First-principles data

| crystal | symmetry | case | method | result |
|---|---|---|---|---|
| 10H-carborundum | P3m1 | In dopant on a Si site (In_Si) | the study of a defect (r2SCAN, against HSE06's band edges) | defect formation energy for a midgap Fermi level, minimized over the allowed atomic chemical potentials 3.25 eV |
| clinoenstatite (magnesium metasilicate) | - | interstitial N (N_i) | the study of a defect (r2SCAN, against HSE06's band edges) | defect formation energy for a midgap Fermi level, minimized over the allowed atomic chemical potentials 5.72 eV; interstitial formation energy at mid-gap (elemental reference) 4.69 eV |
| monoclinic hafnium(IV) oxide | P2_1/c | interstitial S (S_i) | the study of a defect (r2SCAN, against HSE06's band edges) | defect formation energy for a midgap Fermi level, minimized over the allowed atomic chemical potentials 4.96 eV; interstitial formation energy at mid-gap (elemental reference) 4.96 eV |
| CuCdAlS3 | Cm | Co on Al's site | the study of a defect (r2SCAN, against HSE06's band edges) | defect formation energy for a midgap Fermi level, minimized over the allowed atomic chemical potentials -0.11 eV |
| Cu2CdGeTe3Se | Cm | interstitial H (H_i) | the study of a defect (r2SCAN+rVV10, against HSE06's band edges) | defect formation energy for a midgap Fermi level, minimized over the allowed atomic chemical potentials 1.71 eV |